Computed values

formula; system; theory; remark; result
Al-doped zinc-blende Ga0.75Sc0.25N (16.7% of cations replaced); σ = 0, single SQS configuration, Ga28Sc12Al8N48; DFT-r2SCAN; the same calculation in HSE06 missed its lab check; calculated electronic band gap (counting any defect levels) 3.07 eV
a (001) superlattice of anatase TiO2 and HfO2; 3 and 1 cation planes in turn, stress-free, space group C2; HSE06 on r2SCAN+rVV10 geometries; "not checked against measurements; its symmetry isn't settled"; calculated electronic band gap 3.69 eV